Simulation summary

| formula | space group | system | method | result |
|---|---|---|---|---|
| BiInSr | Pnma | - | r2SCAN | spectrally averaged (400–700 nm) volume-normalised absorption of a small nanosphere in water 11.6 μm² per μm³ |
| TaHoC2 | R-3m | wavelength: 633, thickness: 10 | PBEsol | spectrally averaged (400–700 nm) volume-normalised absorption of a small nanosphere in water 17.1 μm² per μm³; spectrally averaged (700–1350 nm) volume-normalised absorption of a small nanosphere in water 5.82 μm² per μm³; mean interband contribution to Im ε between 800 and 2500 nm 30.4 |
| In2La4O | I4/mmm | wavelength: 633, thickness: 10 | PBEsol | spectrally averaged (400–700 nm) volume-normalised absorption of a small nanosphere in water 26.0 μm² per μm³; spectrally averaged (700–1350 nm) volume-normalised absorption of a small nanosphere in water 6.0 μm² per μm³; mean interband contribution to Im ε between 800 and 2500 nm 33.8 |
| MnIr2 | I4/mmm | - | r2SCAN | spectrally averaged (400–700 nm) volume-normalised absorption of a small nanosphere in water 7.7 μm² per μm³ |